Calculated properties

When a sheet of InGaS2 (+1% biaxial strain in its plane) is calculated with PBEsol (remark: doubtful), the EA is 4.62 eV.
We ran r2SCAN on a two-dimensional (2D) nanosheet of SnBiSbTe₄ (remark: doubtful) and found that its EA is 4.28 eV.
We ran PBE+D3 on a two-dimensional (2D) nanosheet of GeSe₂ (germanium diselenide) (under an in-plane biaxial strain of +3.2%) and found that its EA is 6.00 eV.
We ran r2SCAN on a two-dimensional (2D) nanosheet of HfZrS₃Se and found that its EA is 5.25 eV.
When a two-dimensional (2D) nanosheet of ordered W₀.₅Mo₀.₅Te₂ is calculated with r2SCAN, the EA is 3.65 eV.
We ran PBEsol on a two-dimensional (2D) nanosheet of HfSe₂ (hafnium diselenide) (under an in-plane biaxial strain of +0.8%) and found that its EA is 5.01 eV.
When a two-dimensional (2D) nanosheet of Hf₂SnTiS₈ is calculated with PBE, the EA is 5.78 eV.
When a two-dimensional (2D) nanosheet of Sb₂S₃ (antimony trisulfide) is calculated with HSE06@PBE, the EA is 4.18 eV.